[r²SCAN shifted to the HSE06 gap] NaAlSbH (R3̄m, #166): refractive index perpendicular to the c axis at 589 nm = 3.16, refractive index n in the crystallographic c direction at λ = 589 nm = 2.49
[r²SCAN shifted to the HSE06 gap] La₄FeSb₂S₁₀ (Pbcm, #57): a-axis refractive index at 589 nm = 2.88, refractive index at 589 nm for light polarized along b = 2.84, refractive index n in the crystallographic c direction at λ = 589 nm = 3.32
[r²SCAN shifted to the HSE06 gap] KC2N3 (P21/c): real part of the refractive index at 589 nm with the electric field 20° off the a axis = 1.47, refractive index at 589 nm for light polarized along b = 1.79, principal index of refraction at λ = 589 nm with vibration direction 25° from c = 2.08
[r²SCAN shifted to the HSE06 gap] BaPdCm2O5 (P4/mbm): refractive index perpendicular to the c axis at 589 nm = 2.30, refractive index n in the crystallographic c direction at λ = 589 nm = 2.38
[r²SCAN+rVV10 shifted to the HSE06 gap] Bi2ZnF12 (P-1): principal index of refraction at λ = 589 nm with vibration direction 30° from c = 1.66, refractive index for 589 nm light polarised at an angle of 12° to the b-axis = 1.67, real part of the refractive index at 589 nm with the electric field 42° off the a axis = 1.68
[r²SCAN+rVV10 shifted to the HSE06 gap] Mg₄Se₃S (Pmn2₁, #31): a-axis refractive index at 589 nm = 2.13, refractive index at 589 nm for light polarized along b = 2.13, refractive index n in the crystallographic c direction at λ = 589 nm = 2.15
[r²SCAN+rVV10 shifted to the HSE06 gap] Tl₂ErYS₄ (P2/m, #10): refractive index at 589 nm for light polarized along b = 2.71, a-axis refractive index at 589 nm = 2.71, index of refraction at 589 nm for light polarized perpendicular to the ab-plane = 2.82
[r²SCAN+rVV10 shifted to the HSE06 gap] Sr3P2 (I-42d): refractive index perpendicular to the c axis at 589 nm = 2.97, refractive index n in the crystallographic c direction at λ = 589 nm = 2.87
[r²SCAN+rVV10 shifted to the HSE06 gap] KIn₂PuI₆ (R3, #146): refractive index perpendicular to the c axis at 589 nm = 2.24, refractive index n in the crystallographic c direction at λ = 589 nm = 2.14
[r²SCAN shifted to the HSE06 gap] CuP2O6 (C2/c): principal index of refraction at λ = 589 nm with vibration direction 7° from c = 1.48, refractive index at 589 nm for light polarized along b = 1.57, refractive index n for 589 nm light polarised nearly normal to the b–c plane = 1.60
[r²SCAN+rVV10 shifted to the HSE06 gap] C₂₄H₂₄N₁₀O₂Pd (P1̄, #2): refractive index for 589 nm light polarised at an angle of 48° to the b-axis = 1.59, principal index of refraction at λ = 589 nm with vibration direction 54° from c = 2.05, real part of the refractive index at 589 nm with the electric field 33° off the a axis = 2.08
[r²SCAN+rVV10 shifted to the HSE06 gap] Li(H2S)(SH) (C2/m): principal index of refraction at λ = 589 nm with vibration direction 16° from c = 1.69, refractive index at 589 nm for light polarized along b = 1.83, real part of the refractive index at 589 nm with the electric field 35° off the a axis = 1.86
[r²SCAN shifted to the HSE06 gap] Pr₃Si₂S₈I (C2/c, #15): principal index of refraction at λ = 589 nm with vibration direction 24° from c = 2.51, refractive index at 589 nm for light polarized along b = 2.52, real part of the refractive index at 589 nm with the electric field 16° off the a axis = 2.54
[r²SCAN shifted to the HSE06 gap] YTiIrO₆ (C2/c, #15): refractive index at 589 nm for light polarized along b = 0.39, real part of the refractive index at 589 nm with the electric field 7° off the a axis = 1.70, refractive index (589 nm, nearly ⊥ ab plane) = 3.17
[r²SCAN+rVV10 shifted to the HSE06 gap] C₁₆H₁₂O₂S₂ (P2₁/c, #14): principal index of refraction at λ = 589 nm with vibration direction 26° from c = 1.57, real part of the refractive index at 589 nm with the electric field 19° off the a axis = 2.25, refractive index at 589 nm for light polarized along b = 2.29
[r²SCAN shifted to the HSE06 gap] CuBr (P6₃/mmc, #194): refractive index perpendicular to the c axis at 589 nm = 2.60, refractive index n in the crystallographic c direction at λ = 589 nm = 2.11 [measured: CuBr (F-43m): refractive index = 2.116 (at 589 nm, 298 K); CuBr (cubic, F-43m): refractive index = 2.117 (single crystal, at 589 nm, 298 K)]